DFT-HSE06 run on InGa2Sb2P [Cmc2_1, orthorhombic] finished: computed band gap = 0.4 eV
r²SCAN+SOC run on In2GaAl2N5 [R3m, rhombohedral] finished: computed band gap = 1.2 eV
SOGGA run on Mg2Zn4Se3S2Te [P1] finished: computed band gap = 1.8 eV
DFT-HSE06 run on Co4Ni4AsP3 [I4mm], at 5 GPa finished: computed band gap = 0.0 eV